DFT results

Calculations on dissociation of adsorbed Ru(CH₃C(CH)C(CH₂)CH₃)(CO)₃ into adsorbed Ru(CO)₃ and adsorbed CH₃C(CH)C(CH₂)CH₃ on Ru(0001) with rev-vdW-DF2 yield a ruthenium-carbon distance in the activated complex (bond being broken) of 2.80 Å, an imaginary frequency of the transition state (magnitude, rigid slab) of 30 cm^-1, a transition-state net Bader charge of the adsorbate of -0.78 e and a zero-point vibrational energy correction to the forward reaction barrier of 0.01 eV.